Computed values

Within r2SCANh, BaSc2Te4O12 (space group P-1) is found to have an E_f of -2.09 eV/atom.
Au6Mg8Li (space group R-3) was studied in r²SCAN, where its E_f equals -0.53 eV/atom.
Mn2ScO6 (space group P42/mnm) was studied in r²SCAN, where its E_f equals -2.27 eV/atom.
LuAl3C3 (space group Pbca) was studied in r²SCAN, where its E_f equals -0.47 eV/atom.
Th3La2 (space group R-3m) was studied in r2SCAN+rVV10, where its E_f equals 0.01 eV/atom.
Within HSE06+D3, Bi3B5O12 (space group Pnma) is found to have an E_f of -2.08 eV/atom.
Cd4NaP3 (space group R-3m) was studied in r2SCAN+rVV10, where its E_f equals -0.25 eV/atom.
Ga2InAu2 (space group P-3m1) was studied in r2SCAN+rVV10, where its E_f equals -0.17 eV/atom.
Within r²SCAN, Al3Ra3N5 (space group C2/c) is found to have an E_f of -1.07 eV/atom.
Ti8N5 (space group P-4m2) was studied in r²SCAN, where its E_f equals -1.59 eV/atom.
Within r2SCAN+rVV10, Pb2CdBeAs4 (space group I-42m) is found to have an E_f of -0.06 eV/atom.
Cu3RbSe2 (space group C2/m) was studied in HSE06, where its E_f equals -0.58 eV/atom.
Within r²SCAN, ZrO2 (space group P42/nmc) is found to have an E_f of -3.71 eV/atom. In experiments on ZrO2 (phase not stated), the formation enthalpy is -3.7 eV/atom (293 K).
BeLiAs (space group P4/nmm) was studied in r²SCAN, where its E_f equals -0.58 eV/atom.
Within r²SCAN, V4CaS8 (space group F-43m) is found to have an E_f of -1.21 eV/atom.
Within r²SCAN, ScAgS2 (space group P-3m1) is found to have an E_f of -1.43 eV/atom.
Co6WTa (space group P-6m2) was studied in r²SCAN, where its E_f equals 0.00 eV/atom.
Within PBEsol, In2AuZr5 (space group P4/mmm) is found to have an E_f of -0.36 eV/atom.
Ta6O (space group C2/m) was studied in r²SCAN, where its E_f equals -0.62 eV/atom.
Li2CaCeF8 (space group I-4) was studied in r2SCAN+rVV10, where its E_f equals -3.84 eV/atom.
Zn2SiO4 phase III was studied in r²SCAN, where its E_f equals -2.25 eV/atom. When Zn2SiO4 (R-3) is measured, the formation enthalpy is -1636.7 kJ/mol (298 K).
Within r²SCAN, Sc5Se2 (space group C2/c) is found to have an E_f of -0.97 eV/atom.
Within r²SCAN, Tb4PdGa12 (space group Im-3m) is found to have an E_f of -0.66 eV/atom.
Within r2SCANh, Nb4Ti3Ba8O24 (space group P-3m1) is found to have an E_f of -3.29 eV/atom.
Within HSE06+D3, Cd5TeS4 (space group I-4m2) is found to have an E_f of -0.67 eV/atom.
Within rev-vdW-DF2, GaTeCl (space group Pnnm) is found to have an E_f of -0.76 eV/atom.
double perovskite NbInBa2O6 was studied in r²SCAN, where its E_f equals -2.90 eV/atom.
TlGe3SbTe5 (space group R3m) was studied in r2SCAN+rVV10, where its E_f equals -0.11 eV/atom.
sulvanite-type NbCu3Te4 was studied in r2SCAN+rVV10, where its E_f equals -0.33 eV/atom.
Within r2SCAN+rVV10, rock-salt ZrC (space group Fm-3m) is found to have an E_f of -1.03 eV/atom. Experiment gives it a formation enthalpy of -45 kcal/mol (298 K).
Nb3S2 (space group I4/mmm) was studied in vdW-DF-cx, where its E_f equals -0.83 eV/atom.
Ga3PtSc4 (space group Pmm2) was studied in r²SCAN, where its E_f equals -0.84 eV/atom.